According to r2SCAN+rVV10, C12H12CdCl2N2O2 [P-1, #2] has an average vibrational frequency of the nitrogen atoms of 696 cm⁻¹, an average vibrational frequency of the hydrogen atoms of 1699 cm⁻¹, an average vibrational frequency of the cadmium atoms of 101 cm⁻¹, an average vibrational frequency of the carbon atoms of 867 cm⁻¹, an average vibrational frequency of the oxygen atoms of 556 cm⁻¹ and an average vibrational frequency of the chlorine atoms of 161 cm⁻¹.